* the gas-phase ligand exchange TaH3I2 + SiH4 → TaH4I + SiH3I: ωB97X-D3(BJ) d(Ta-I) for the reacting bond of reactant 1 2.59 angstrom, Mayer bond order of the reacting Ta-I bond in the first reactant 1.25, net charge on the Ta atom in reactant 1 by Hirshfeld partitioning 0.38 e, reacting Si-H bond distance in reactant 2 1.48 angstrom, MBO(Si–H) for the reacting bond in the second reactant 0.96, Hirshfeld charge on Si in the second reactant 0.29 e
* activated complex through which TaI5 and TiCl4 exchange ligands in the gas phase to form TaClI4 and TiCl3I, singlet path, step 1 of 2: ωB97X-D3(BJ) length of the Ta–I bond that is cleaved in the reaction 2.63 angstrom, Mayer bond index of the Ta-I bond that the reaction cleaves 1.23, length of the Ti–Cl bond that is cleaved in the reaction 2.16 angstrom, Mayer bond index of the Ti-Cl bond that the reaction cleaves 1.16, Ta–Cl distance (bond formed in the reaction) 4.13 angstrom, tantalum-chlorine bond order from Mayer analysis for the bond that the reaction forms 0.03
* pre-reaction complex of the gas-phase ligand exchange TaH3I2 + AlH3 → TaH4I + AlH2I, singlet: ωB97X-D3(BJ) length of the Ta–I bond that is cleaved in the reaction 2.65 angstrom, Mayer bond index of the Ta-I bond that the reaction cleaves 1.13, length of the Al–H bond that is cleaved in the reaction 1.69 angstrom, Mayer bond index of the Al-H bond that the reaction cleaves 0.53, Ta–H distance (bond formed in the reaction) 1.95 angstrom, tantalum-hydrogen bond order from Mayer analysis for the bond that the reaction forms 0.40
* activated complex through which TaI5 and GeH4 exchange ligands in the gas phase to form TaHI4 and GeH3I, singlet path: ωB97X-D3(BJ) distance between the Ta and I atoms of the bond being broken 2.85 angstrom, order of the breaking tantalum-iodine bond from Mayer analysis 0.71, distance between the Ge and H atoms of the bond being broken 1.81 angstrom, order of the breaking germanium-hydrogen bond from Mayer analysis 0.30, incipient Ta–H bond distance 1.81 angstrom, Mayer bond order of the forming Ta-H bond 0.55